crystal; space group; method; result
RbPbI3; Pnma; r2SCAN+rVV10; "hole eff. mass (c direction) 1.1 m_e; effective mass of holes in the b direction 1.4 m_e; a-axis hole effective mass 1.5 m_e"
triclinic C15H14BrCuN3O2; P-1; r2SCAN+rVV10; a-axis hole effective mass 3.4 m_e
rhombohedral CuFeH6Li3; R-3m; DFT-r2SCAN; hole eff. mass (c direction) 2.2 m_e
hexagonal La4MnOS6; P6_3mc; DFT-r2SCAN; "effective hole mass parallel to the ab plane 1.8 m_e; hole eff. mass (c direction) 1.5 m_e"
triclinic Fe2GdMgO6; P1; r2SCAN+U; "hole mass mh at 9 degrees from [110] 0.86 m_e; hole mass mh at 13 degrees from [1−10] 1.0 m_e"
C12H12O6P2Pb; C2/c; r2SCAN+rVV10; "hole effective mass at 2° from the c axis 5.1 m_e; effective mass of holes in the b direction 6.6 m_e; m* of holes at 2° from the normal to (100) 20 m_e"
monoclinic Na2S4SnU; P2/m; DFT-r2SCAN; effective mass of holes in the b direction 0.77 m_e
orthorhombic CsMgS3Y; Cmcm; r2SCAN+rVV10; "a-axis hole effective mass 2.0 m_e; effective mass of holes in the b direction 2.7 m_e; hole eff. mass (c direction) 12 m_e"
C16H21ClNRu; P-1; r2SCAN+rVV10; effective hole mass along a direction 2 degrees from the crystallographic b axis 4.7 m_e
tetragonal Br2Cl2CsGeTl; I4mm; r2SCAN+rVV10; effective hole mass parallel to the ab plane 0.15 m_e
tetragonal CuF3Rb; I4/mcm; DFT-r2SCAN; "effective hole mass parallel to the ab plane 5.9 m_e; hole eff. mass (c direction) 5.3 m_e"
trigonal FeO6SbTi; P-31c; r2SCAN+U; "effective hole mass parallel to the ab plane 4.4 m_e; hole eff. mass (c direction) 1.1 m_e"
Na2Mg2(C2O4)3·2H2O; P21/c; r2SCAN+rVV10; "effective mass of holes in the b direction 3.2 m_e; effective mass of holes at 15° to the a-axis 10 m_e"
monoclinic ClHoI2; C2/m; r2SCAN+rVV10; "hole mass mh at 4 degrees from [101] 0.59 m_e; effective mass of holes in the b direction 2.0 m_e; hole mass mh at 5 degrees from [10−1] 2.0 m_e"
hexagonal O2SY2; P6_3/mmc; DFT-r2SCAN; "effective hole mass parallel to the ab plane 0.94 m_e; hole eff. mass (c direction) 6.1 m_e"
orthorhombic BaF5Ni; Immm; r2SCAN+U; "a-axis hole effective mass 0.72 m_e; effective mass of holes in the b direction 25 m_e"
orthorhombic O3TiTl2; Pnma; DFT-r2SCAN; "hole eff. mass (c direction) 2.4 m_e; a-axis hole effective mass 2.8 m_e; effective mass of holes in the b direction 8.1 m_e"
RbTl2RuF8; P2/m; DFT-r2SCAN; "effective mass of holes in the b direction 1.1 m_e; m* of holes at 16° from the normal to (100) 4.1 m_e; hole effective mass at 16° from the c axis 9.4 m_e"
BaCuTaSe4; P21/m; r2SCAN+rVV10; "effective mass of holes in the b direction 0.45 m_e; effective mass of holes at 3° to the a-axis 1.7 m_e; mh at 3° to the (001) plane normal 3.4 m_e"
monoclinic AgAl2ITe3; Cm; r2SCAN+rVV10; "effective mass of holes in the b direction 0.27 m_e; hole effective mass at 7° from the c axis 1.5 m_e; m* of holes at 7° from the normal to (100) 9.7 m_e"
monoclinic LaNbO6Sr2; C2/m; DFT-r2SCAN; "m* of holes at 4° from the normal to (100) 2.2 m_e; hole effective mass at 4° from the c axis 3.8 m_e; effective mass of holes in the b direction 6.2 m_e"
C14H11CrNO2; P-1; r2SCAN+rVV10; "hole mass mh at 24 degrees from [1−10] 17 m_e; hole effective mass at 12° from the c axis 30 m_e"
monoclinic C10H16Br4Se; C2/c; r2SCAN+rVV10; "m* of holes at 13° from the normal to (100) 2.6 m_e; effective mass of holes in the b direction 6.2 m_e; hole effective mass at 13° from the c axis 11 m_e"
triclinic F5O7V4; P1; r2SCAN+U; effective mass of holes at 13° to the a-axis 17 m_e